First-principles data

r2SCAN predicts that trigonal Au3 Ga1 Mg2 (P-3m1) has a magnetic moment per atom of 0.00 μB per atom.
r2SCAN gives YNiAl4 (Cmcm) a V/N of 17.1 Å³ per atom.
r²SCAN+U gives the (100) surface plane of ABW-type CsFeSiO4 (remark: may be polar) a surface energy σ of 0.94 J m⁻².
r²SCAN+rVV10 gives orthorhombic Si1 Ta3 Te6 (Pnma) a density ρ of 8.52 g cm⁻³, an energy above the convex hull of competing phases of -1 meV atom⁻¹, a cohesive energy of the solid of 4.93 eV per atom and a DOS(E_F) of 0.37 per eV per atom.
RPBE predicts that the (40-1) surface plane of monoclinic Nb5 O15 Sr4 (C2/m) has a DFT-RPBE adsorption energy E_ads of H of -0.95 eV.
r²SCAN+rVV10 predicts that monoclinic In2 Sb4 Sn1 Zn1 (Pc) has a formation energy of -0.13 eV per atom.
r2SCAN predicts that interstitial Si in rhombohedral Cd4 O5 Zn1 (R3m) (remark: may include the filling of a band, for that concentration alone, with the framework broken) has an E_b of one added Si atom of 3.87 eV.
r2SCAN gives hexagonal Al1 N3 Sc4 (P63/mmc) a fully quasi-harmonic mean linear thermal expansivity at T = 300 K computed with r2SCAN of 8.7 ppm/°C and a r²SCAN fraction of the positive part of CTE(300 K) compensated by modes with γ_i < 0 of 0.00 %.
PBEsol predicts that orthorhombic Bi2 Hg1 Sn1 (Pmmn) has a density ρ of 10.72 g cm⁻³, an energy above the convex hull of competing phases of 39 meV atom⁻¹ and a DOS(E_F) of 0.46 per eV per atom.
r²SCAN+rVV10 predicts that tetragonal Hg1 Mg1 P4 Si2 (I-4) has a magnetic moment per atom of 0.00 μB per atom.
HSE06 gives tetragonal In2 Sn1 Te1 (I-42d) a calculated minimum direct energy gap of 0.32 eV and a calculated band gap in the presence of spin-orbit coupling of 0.12 eV.
r2SCAN gives tetragonal Fe1 Pr1 Si1 (P4/nmm) a formation energy of -0.47 eV per atom.
r2SCAN gives the (110) surface plane of chalcopyrite-type zinc silicon phosphide a valence band maximum below the vacuum level of 5.79 eV.
r²SCAN+rVV10 gives orthorhombic Al1 Lu2 Ni2 (Immm) a V/N of 17.3 Å³ per atom.
r2SCAN gives CsCl-type LiPd a modulus of elasticity in shear of 32 GPa and a Young's modulus of 85 GPa.
r²SCAN+rVV10 gives orthorhombic La5 Pb2 Ru1 (Pbam) a calculated bandgap of 0.00 eV.
r2SCAN gives the (021) surface of Gd24Ga7SbO48 (Cm) a surface energy σ of 0.99 J m⁻².
r²SCAN+rVV10 gives hexagonal Ta3 Te4 (P63/m) a bulk modulus B of 70 GPa.
r2SCAN gives tetragonal Co1 Ru3 Sc4 (I4/mmm) a calculated bandgap of 0.00 eV.
r2SCAN predicts that the (112) surface of ZrPdAl2 (Cmcm) has a surface energy σ of 1.76 J m⁻².
r2SCAN gives the (210) surface plane of B2 iron rhodium a surface energy σ of 2.37 J m⁻².
r2SCAN gives the (100) surface plane of tetragonal As4 Cd1 Mg1 Sn2 (I-4) a NH3 adsorption energy ΔE_ads in the molecular state from r2SCAN of -1.10 eV.
r2SCAN predicts that Mg2Rh3Bi (P-3m1) has a V/N of 16.0 Å³ per atom.
HSE06 predicts that corundum-type Mg4Ta2O9 (P-3c1) has a calculated minimum direct energy gap of 5.98 eV.